DFT results

Crystal, Symmetry, Case, Method, Remark, Result
rhombohedral Sr6YAl(BO3)6, "R-3, no. 148", Co(Y), r2SCAN with HSE06 band edges, further charges may be stable, unpaired electrons (charge +1) 1; unpaired electrons (charge -1) 3; unpaired electrons (charge -2) 2
trigonal Bi4In2S9, "P-3c1, no. 165", S(In), r2SCAN+rVV10 with HSE06 band edges, -, transition level above valence band (+1/-1) 0.45 eV; transition level below conduction band (+1/-1) 0.81 eV